Simulation summary

Compound & Space group & Theory & min. optical phonon freq. at Γ (imag. as negative) [cm-1] \\
\hline
Ge1 Hf2 N4 & Pm & PET-MAD-S 1.6 (machine-learned potential) & -87.91 \\